1. C in Fd-3m, substitutional beryllium dopant neighboring a substitutional sulfur dopant, charge -1, spin 1/2, about Cs symmetry, nucleus: Be with 3 C at 1.61 Å and 1 S at 1.76 Å, part of the defect, 1.76 Å from the atom with the most spin: HSE06 principal ⁹Be hyperfine value (smallest in size) 0.76 MHz, principal ⁹Be hyperfine value (middle in size) 1.53 MHz, principal ⁹Be hyperfine value (largest in size) 2.14 MHz